[PBEsol on HSE06 geometries] Hf0.5Zr0.5O2/SiO2 bilayer on (001) silicon, interstitial H (charge -1; 4.4 Å into the amorphous Hf0.5Zr0.5O2 from the SiO2/Hf0.5Zr0.5O2 interface nearest the channel's lower face; nearest its centre are H at 0.0 Å, Hf at 2.0 Å and Hf at 2.1 Å) in a stack (remark: atoms' shifts narrowly missed their lab check; one small model of the interface; includes a wider rearrangement of the stack): defect-induced initial-state O 1s CLS of a single atom at 2.7 Å from the centre of the defect = -0.01 eV, defect-induced initial-state O 1s CLS of a single atom at 2.8 Å from the centre of the defect = -0.05 eV, defect-induced initial-state O 1s CLS of a single atom at 2.9 Å from the centre of the defect = -0.13 eV, defect-induced initial-state O 1s CLS of a single atom at 3.0 Å from the centre of the defect = -0.09 eV, defect-induced O 1s BE shift without final-state effects (one atom 3.5 Å from the defect center, lower signed value of the 2 site types there) = -0.24 eV, mean defect-induced chemical shift of the oxygen 1s binding energy (initial state, 2 atoms, higher-valued of 2 environments at 3.5 Å from the defect centre) = -0.08 eV
[DFT (PBEsol)] Al0.67Sc0.33N:P (wurtzite, 4.17% of anion sites substituted), stress-free, one quasi-random Al32Sc16P2N46 cell, uniform polarization reversal through the layered hexagonal structure (remark: the same calculation in r2SCAN+rVV10 missed its lab check; real films switch at far lower fields): intrinsic coercive field from the maximum slope of the switching path, forward = 20.7 MV/cm, Ec (intrinsic, max. path slope, backward) = 22.7 MV/cm
[DFT (PBEsol)] hydroxylated monoclinic HfO2(-111), with 2.3 terminal OH and 2.3 bridging OH per nm², band of the twist of CH2 bonded to C and Si (mixed with the rock of CH3 bonded to C; the higher in wavenumber of 2 such; one mode per cell) at the reacting site after the step O-H* + Si(nPr)Cl3 → O-Si(nPr)Cl2* + HCl, 1.3 nm² cell (remark: not checked against measurements; the product may have lower forms; rough, from few k-points): infrared intensity per cell, sum of the two in-plane polarizations = 2.4 km/mol
[RPBE on r2SCAN geometries] V-for-Ta substitution in amorphous Ni50Ta50, mean over sites (remark: the same calculation in r2SCAN missed its lab check; a learned potential made the glass; only 2 sites gave a value; sites were chosen for an easy hop of the host's atom): activation energy offset from tantalum self-diffusion by vacancy hopping (migration energy difference minus vacancy binding energy) = 0.41 eV
[binary-encounter-Bethe (BEB) theory on G0W0 levels//ωB97X-D3(BJ)] gaseous BCl3(OMe2), name: trichloro(dimethyl ether)boron (remark: not checked against measurements): total electron-impact ionization cross section at 100 eV = 19.3 Å², total electron-impact ionization cross section at 200 eV = 15.1 Å², total electron-impact ionization cross section at 500 eV = 8.76 Å², total electron-impact ionization cross section at 1000 eV = 5.28 Å²
[r2SCAN meta-GGA] amorphous In-Zn mixed oxide with a molar In-to-Zn ratio of 5:1, O atom (bonded to 4 In; 2.79 Å from the defect) at an O vacancy holding one H (charge +1; as H on metal; the missing O was bonded to 2 In and 1 Zn; nearest metals Zn at 1.9 Å, In at 2.2 Å, In at 2.5 Å, Zn at 3.2 Å and In at 3.2 Å) (remark: not checked against measurements; a learned potential made the glass; without the cell's charged background, about 0.2 eV higher per unit of positive charge; with the core hole its sign may differ): initial-state contribution to the O 1s binding energy shift from the average over O atoms in the defect-free film = 0.17 eV, O 1s binding energy shift in the initial-state approximation, relative to the same atom without the defect = 0.11 eV
[HSE06-D3(BJ)//r2SCAN+rVV10] anatase TiO2(001) surface hydroxylated with 4.7 singly coordinated (terminal) OH per nm², reaction OH* + tBuOH → OtBu* + H2O (surface group's replacement), 1.28 nm² cell (remark: not checked against measurements): activation barrier relative to the adsorbed state = 0.47 eV, ΔETS with reactants at infinite separation as reference = -0.45 eV, reverse reaction barrier relative to the adsorbed product state = 0.19 eV, Ea,overall incl. desorption (largest energy increase from any state to a later one) = 0.51 eV
[r2SCAN+rVV10//rev-vdW-DF2] surface dissociation step CH3OH* + * → CH2OH* + H* on Si/Ti-terminated Ti5Si3(0001) (remark: the same calculation in rev-vdW-DF2 missed its lab check; run without spin, with rev-vdW-DF2's change with spin added; the program warned about an electronic state): barrier height from the adsorbed reactant to the transition state = 0.71 eV, apparent activation barrier, referenced to the gas-phase reactant = -0.48 eV
[DFT-LDA] a bilayer of PtSSe (S-Pt-Se from the bottom) sliding from AbC AcB to AbC BaC stacking, sites lettered from the bottom, anions in capitals (remark: not checked against measurements): lattice constant (fixed at the monolayer value) = 3.596 angstrom, change in the electrostatic potential step (top vacuum minus bottom vacuum) = -245.7 mV, switchable 2D sheet polarization (half the size of the change in dipole per area normal to the plane) = 1.088 pC/m, energy barrier for layer sliding, leaving AbC BaC stacking = 41.66 meV per unit cell, sliding barrier per unit area out of AbC BaC stacking = 3.719 meV Å⁻², energy barrier for layer sliding, leaving AbC AcB stacking = 25.92 meV per unit cell
[r2SCAN on r2SCAN+rVV10 geometries] bare InP(110), O atom (bonded to H and C) of intact adsorbed HCOOH, coverage 0.68 per nm²: Bader atomic charge q(O) in the electronic ground state = -1.21 e
[PW6B95-D3(BJ)//ωB97X-D3(BJ)] reactant complex of the gas-phase protolysis WH2Cp2 + CH3CH2OH → WH(CH3CH2O)Cp2 + H2, singlet (remark: not checked against measurements): enthalpy minus the summed enthalpies of the isolated reactants, all at 298 K = -29.2 kJ/mol
[G0W0@ωB97X-D3(BJ)//ωB97X-D3(BJ)] gaseous In(OAc)3, name: tris(acetato)indium (remark: not checked against measurements): vertical ionization energy from occupied level 14 (counted from the HOMO, degenerate levels as one) = 24.8 eV, vertical ionization energy from occupied level 15 (counted from the HOMO, degenerate levels as one) = 24.9 eV, vertical ionization energy from occupied level 16 (counted from the HOMO, degenerate levels as one) = 30.4 eV, vertical ionization energy from occupied level 17 (counted from the HOMO, degenerate levels as one) = 33.1 eV, vertical ionization energy from occupied level 18 (counted from the HOMO, degenerate levels as one) = 33.5 eV
[HSE06 on r2SCAN geometries] amorphous Ga-Zn mixed oxide with a molar Ga-to-Zn ratio of 5:1, Zn atom (bonded to 5 O; to 4 O without the defect; 2.50 Å from the defect) at interstitial H (charge -1; as a hydroxyl; nearest metals Zn at 2.5 Å, Ga at 2.5 Å, Ga at 2.6 Å, Ga at 2.6 Å and Ga at 2.8 Å) (remark: such values missed their lab check; a learned potential made the glass; metals trap two of the electrons): electric quadrupole interaction constant C_Q(⁶⁷Zn) = 19.3 MHz
[HSE06 ΔSCF on r2SCAN geometries] 2H-WS2 (P63/mmc), molybdenum substituting for tungsten complexed with a sulfur monovacancy (Mo_{W}–V_{S}), 2H polytype, at the measured lattice, charge 0, atom: W with 5 S at 2.36 to 2.40 Å and 1 Mo at 3.03 Å, 2.4 Å from the defect (remark: such values missed their lab check, which had only other elements): W 4f binding energy shift with respect to the pristine bulk = -0.06 eV
[rev-vdW-DF2] splitting of adsorbed Al(CH3CH(CH2)CH3)Cl2 into surface-bound Al(CH3CH(CH2)CH3)Cl and one chlorine adatom on the Al/Ru-terminated (110) face of RuAl: dTS(Al-Cl), breaking bond = 2.69 angstrom, transition-state imaginary-mode wavenumber with immobile slab atoms, sign dropped = 101 cm-1, transition-state net Bader charge of the adsorbate = -0.05 e, zero-point energy correction to the forward activation energy = -0.01 eV
[r2SCAN meta-GGA] amorphous In-Ga oxide (In:Ga = 1:5), O atom (bonded to 3 Ga at 1.88 to 1.91 Å), defect-free, quenched sample 3 (remark: such values missed their lab check; a learned potential made the glass): C_Q(¹⁷O) = 7.50 MHz, electric-field-gradient (EFG) asymmetry η = 0.17